Computed values

cubic ordered Ta₀.₅Nb₀.₅Co₂ (F-43m) by DFT (PBEsol) → cell parameter a 6.636 Å, ρ 11.58 g/cc, average nearest-neighbour interatomic distance 2.478 Å
orthorhombic La₃TaO₇ (Cmmm), +0.5% equibiaxial strain in (001) by DFT (PBE) → cell parameter a 7.776 Å, lattice constant b 11.22 Å, lattice parameter c 3.956 Å, ρ 6.828 g/cc, average nearest-neighbour interatomic distance 2.178 Å, smallest first-neighbour distance of tantalum 1.978 Å
PtNiSi2 (Pmc21) by DFT (PBEsol) → cell parameter a 3.447 Å, lattice constant b 5.783 Å, lattice parameter c 5.348 Å, ρ 9.655 g/cc, average nearest-neighbour interatomic distance 2.318 Å, smallest first-neighbour distance of silicon 2.296 Å
Na2H3CO4F (P21/m), -2% biaxial strain in the (010) plane by DFT (r2SCAN) → cell parameter a 4.919 Å, lattice constant b 6.264 Å, lattice parameter c 6.963 Å, ρ 2.329 g/cc, average nearest-neighbour interatomic distance 1.354 Å, smallest first-neighbour distance of sodium 2.316 Å